Calculated properties

[DFT (LDA)] HfTiSn₂S₈ (P3m1), neutral missing sulfur atom (site 2 of 8), supercell size: 36 atoms, reference: pure elements (remark: doubtful: it includes the strain energy of another functional's geometry): ΔEf = 1.72 eV
[DFT-r2SCAN] InAl₂P₂As (P3m1), neutral missing phosphorus atom (next to 3 Al and 1 In), supercell size: 24 atoms, reference: pure elements (remark: doubtful: it includes the strain energy of another functional's geometry): ΔEf = 3.91 eV
[PET-OMat-S (machine-learned potential)] HfZrH4 (C2/m), neutral N interstitial, 24-atom cell, from the pure elements: ΔEf = -0.67 eV
[DFT-PBE] silver iodide (I-4m2), neutral missing silver atom, Ag-rich chemical potentials, 32 atoms per supercell, biaxial ε∥ = +3% in (001): ΔEf = 0.65 eV
[DFT-PBE] Nb₃Ir (Pm-3n), neutral missing iridium atom, iridium-rich, 32 atoms/cell (remark: doubtful: it includes the strain energy of another functional's geometry): ΔEf = 4.96 eV
[DFT-r2SCAN] ordered W₀.₅Mo₀.₅Si₂ (Cmmm), neutral missing molybdenum atom, supercell size: 36 atoms, reference: pure elements: ΔEf = 3.90 eV
[DFT-PBEsol] wurtzite CdTe (P63mc), neutral Te vacancy, 36-atom cell, Te-rich (remark: doubtful: it includes the strain energy of another functional's geometry): ΔEf = 3.45 eV
[DFT-PBEsol] Mo₄SSeTe₆, neutral tellurium-on-molybdenum antisite defect (next to 2 Mo, 1 Se and 5 Te) in a sheet, supercell size: 24 atoms, reference: pure elements: ΔEf = 2.81 eV
[DFT-PBE] ZrPtSi (Pnma), neutral Si vacancy, 24-atom cell, from the pure elements: ΔEf = 2.93 eV
[MACE-MPA-0 (machine-learned potential)] GeSi2C2Sn (I-4m2), neutral Sn vacancy, 30-atom cell, from the pure elements (remark: doubtful: it relaxed to a cell whose proportions differ from the given one's by over 8%): ΔEf = 2.37 eV
[PET-OMat-S (machine-learned potential)] cubic Laves phase NbCr₂, neutral chromium-on-niobium antisite defect, niobium-rich, 24 atoms/cell: ΔEf = 1.29 eV
[DFT-PBEsol] zinc-blende gallium antimonide (F-43m), neutral missing gallium atom, gallium-rich, 32 atoms/cell (remark: doubtful: it includes the strain energy of another functional's geometry): ΔEf = 1.81 eV
[PET-OMat-S (machine-learned potential)] Ta₆SnPb (Pm-3), neutral tantalum-on-tin antisite defect, supercell size: 32 atoms, reference: pure elements: ΔEf = 0.16 eV
[PET-OMat-S (machine-learned potential)] GeCrTe3, neutral Te vacancy in a sheet, 30-atom cell, from the pure elements: ΔEf = 1.53 eV
[DFT-PBEsol] LaPd2Zn (P63/mmc), neutral La vacancy, 32-atom cell, from the pure elements: ΔEf = 3.99 eV
[DFT-r2SCAN] PtPd₂Ni₃Si₃ (Amm2), neutral missing nickel atom (site 1 of 2), supercell size: 36 atoms, reference: pure elements (remark: doubtful: it includes the strain energy of another functional's geometry): ΔEf = 1.20 eV
[MACE-MPA-0 (machine-learned potential)] hafnium silicate (I4₁/amd), neutral missing silicon atom, supercell size: 36 atoms, reference: pure elements: ΔEf = 14.72 eV
[SevenNet-l3i5+D3(BJ) (machine-learned potential)] ordered Sn₀.₅Ge₀.₅O₂ (Cmmm), neutral missing germanium atom, supercell size: 24 atoms, reference: pure elements: ΔEf = 11.57 eV
[PET-OMAD-S (machine-learned potential)] LiMg₂Pt (Fm-3m), neutral missing lithium atom, supercell size: 32 atoms, reference: pure elements: ΔEf = 0.50 eV
[PET-OMat-S (machine-learned potential)] Al₇P₄As₃ (R3m), neutral missing arsenic atom (site 2 of 3), supercell size: 42 atoms, reference: pure elements: ΔEf = 3.49 eV
[DFT-PBEsol] ordered GaAs₀.₅Sb₀.₅ (R3m), neutral arsenic-on-antimony antisite defect (site 1 of 2), supercell size: 32 atoms, reference: pure elements: ΔEf = -0.39 eV
[r²SCAN+rVV10] ordered Hf₀.₅Zr₀.₅O₂ (P2₁), neutral native oxygen interstitial, supercell size: 24 atoms, reference: pure elements (remark: doubtful: it includes the strain energy of another functional's geometry): ΔEf = 1.27 eV
[DFT-PBEsol] Ba2ZrTiO6 (Cm), neutral Li interstitial, 30-atom cell, from the pure elements: ΔEf = 0.95 eV
[DFT-r2SCAN] WSSe (P-6m2), neutral missing tungsten atom (next to 6 S), supercell size: 24 atoms, reference: pure elements (remark: doubtful: it includes the strain energy of another functional's geometry): ΔEf = 6.31 eV
[PW91] Al2AsSb (C222), neutral Sb vacancy (site 1 of 2), 24-atom cell, from the pure elements (remark: doubtful: it includes the strain energy of another functional's geometry): ΔEf = 3.14 eV
[r²SCAN+rVV10] InGa₂SbAs₂ (P3m1), neutral hydrogen interstitial, supercell size: 24 atoms, reference: pure elements (remark: doubtful: it includes the strain energy of another functional's geometry): ΔEf = 1.43 eV
[DFT-r2SCAN] rock-salt zirconium nitride (Fm-3m), neutral missing nitrogen atom, zirconium-rich, 32 atoms/cell: ΔEf = -0.33 eV
[DFT (LDA)] ordered Sn₀.₁₂₅Si₀.₃₇₅Ge₀.₅ (P3m1), neutral native silicon interstitial, supercell size: 32 atoms, reference: pure elements: ΔEf = 1.68 eV
[vdW-DF-C09] ordered MoSe₁.₇₅Te₀.₂₅ (P3m1), neutral tellurium-on-selenium antisite defect (site 1 of 7), supercell size: 36 atoms, reference: pure elements (remark: doubtful: it includes the strain energy of another functional's geometry): ΔEf = 0.86 eV
[MACE-MPA-0 (machine-learned potential)] Mo2CuAl5 (P4/mmm), neutral Cu vacancy, 32-atom cell, from the pure elements: ΔEf = 1.42 eV
[MACE-MPA-0+D3(BJ) (machine-learned potential)] Mo4S6SeTe (P3m1), neutral Se interstitial, 36-atom cell, from the pure elements: ΔEf = 0.69 eV
[RPBE] LuSH (P4/nmm), neutral native hydrogen interstitial, supercell size: 24 atoms, reference: pure elements (remark: doubtful: it includes the strain energy of another functional's geometry): ΔEf = 2.26 eV